Computed values

| Compound | Space group | Functional | Remark | Heat of formation [eV per atom] |
|---|---|---|---|---|
| KScPo<sub>2</sub> | #194 | vdW-DF-C09 | - | -1.1 |
| KRbNa<sub>2</sub>Cd<sub>2</sub>Te<sub>4</sub> | #21 | r2SCAN+D3(BJ) | - | -1.0 |
| RbNaH<sub>2</sub>I<sub>4</sub> | #23 | PBEsol | - | -0.8 |
| Li2Pb | Cmcm | HSE06 | - | -0.3 |
| Tl<sub>2</sub>GeClBr<sub>3</sub> | #71 | r²SCAN | - | -0.9 |
| SrCaMo<sub>2</sub>O<sub>8</sub> | #82 | r²SCAN | - | -2.8 |
| Na<sub>3</sub>AlP<sub>2</sub> | #72 | LDA | - | -0.5 |
| SrAg<sub>2</sub>S<sub>2</sub> | #139 | r²SCAN | - | -1.0 |
| Hf2Ti2O | P4/mmm | PBEsol | - | -1.1 |
| Cu<sub>2</sub>NiPt | #123 | RPA@PBEsol | doubtful: it includes the strain energy of another functional's geometry | -0.1 |
| Ti<sub>3</sub>Cd | #194 | MS-PBEl | doubtful: it includes the strain energy of another functional's geometry | 0.0 |
| TiTaAu | P4/nmm | TM | - | -0.3 |
| TaPt<sub>2</sub>Ag | #139 | LAK | - | -0.4 |
| Sc<sub>3</sub>OsRuAu | #139 | PET-OMAD-S (machine-learned potential) | - | -0.6 |
| Y2SH4 | R-3m | TM | - | -1.2 |
| Pd<sub>2</sub>CuZn | #12 | PET-OMat-S (machine-learned potential) | - | -0.3 |
| K<sub>2</sub>CsOBr | #123 | r²SCAN | - | -1.5 |
| ordered Ga<sub>0.75</sub>Al<sub>0.25</sub>P | #6 | HSE06 | - | -0.6 |
| Mo<sub>2</sub>Pb<sub>3</sub>Sb | #42 | PBEsol | - | 0.3 |
| K<sub>5</sub>H<sub>4</sub>F | #166 | HSE06 | doubtful: it includes the strain energy of another functional's geometry | -0.7 |
| Ag<sub>2</sub>Al<sub>2</sub>SeS<sub>3</sub> | #5 | PBEsol | - | -0.7 |
| Sc<sub>3</sub>AlO<sub>6</sub> | #148 | r2SCAN+D3(BJ) | - | -3.8 |
| Ba2Sc2O5 | C2/m | WC | - | -3.4 |
| CaCuAl | #129 | LDA | - | -0.3 |